| compound | symmetry | system | method | result |
|---|---|---|---|---|
| orthorhombic Ca2LaIr | #63 | - | HSE | enthalpy of formation -0.42 eV per atom |
| trigonal Al6Se5S | #156 | (0001) in-plane biaxial strain of -1.5% | GLLB-SC | electron effective mass 0.56 m_0 |
| monoclinic AuAg2In4 | #12 | - | HSE | calculated bandgap energy 0.00 eV |
| orthorhombic TiPdGe | #62 | - | DFT-LDA | electronic DOS in a window of about ±0.4 eV centered on the Fermi energy 0.495 states/eV per atom |
| cubic La3GeN | #221 | - | PET-OMat-S (machine-learned potential) | V/N 25.4 Å^3/atom |
| rhombohedral MoSnS2Se2 | #160 | P = 3 GPa | r2SCAN+D3(BJ) | V/N 20.2 Å^3/atom |
| hcp Mg | P63/mmc | +2% biaxial strain in the (0001) plane | DFT-LDA | average Fermi velocity 10.27 10⁵ m/s |
| Sr2PtLi | R3m | on the lattice of Sr2PtZn | r2SCAN+SOC | electronic DOS in a window of about ±0.2 eV centered on the Fermi energy 0.640 states/eV per atom |